Computed values

bare TiC(100), reaction BuSH → SBu* + H* (by S-H scission; BuSH = butanethiol), 1.21 nm² cell; r2SCAN+rVV10; Bader partial charge on the reacting S atom in the transition-state structure: -0.38 e; Bader partial charge on the reacting H atom in the transition-state structure: 0.19 e
gaseous TiCp(NMe2), name: (cyclopentadienyl)(dimethylamido)titanium; ωB97M-V without VV10//ωB97X-D3(BJ); dipole moment: 1.25 D